Simulation summary

Formula & Space group & System & Method & Remark & Result \\
\hline
otherwise H-terminated Si(110) & - & band of the Ge-H stretch of GeH bonded to Si (one mode per cell) at the reacting site after the step GeH3* → GeH* + H2(g) (at two bonded surface atoms (Si-GeH3 and Si-H)), cell area 1.3 nm² & r2SCAN+rVV10 & the product may have lower forms & harmonic wavenumber 1950 cm-1; anharmonic wavenumber (Morse estimate) 1875 cm-1; harmonic wavenumber with D in place of H 1388 cm-1 \\
α-cristobalite SiO2(101) with 4.9 NH2 per nm² & - & band of the scissor of NH2 bonded to Si (3 modes per cell) at the reacting site before the step N-H* + Hf(NEtMe)4 → N-Hf(NEtMe)3* + HNEtMe, 1.6 nm² cell & r2SCAN+rVV10 & such values missed their lab check in r2SCAN+rVV10; one of several forms of this termination & harmonic wavenumber (intensity-weighted mean) 1573 cm-1; harmonic wavenumber with D in place of H 1178 cm-1 \\
(0001)-oriented β-Si$_3$N$_4$ with 6.0 NH$_2$ and 6.0 NH surface species per nm² & - & band of the rock of CH3 bonded to Si (the 2nd highest in wavenumber of 3 such; one mode per cell) at the reacting site after the step N-H* + SiMe3Cl → N-SiMe2Cl* + CH4, cell area 1.5 nm² & DFT-PBEsol & such values missed their lab check in r2SCAN+rVV10; the product may have lower forms & harmonic wavenumber 744 cm-1 \\
HfO2 & Pca21 & F on O's site next to N on O's site, charge +2, at a 3-fold site of O, C1 symmetry, local vibrational mode: the only one & PBEsol at r2SCAN's lattice & its lab check passed, but had no case like this; may lie within the host's longitudinal optical band & harmonic wavenumber 798 cm-1 \\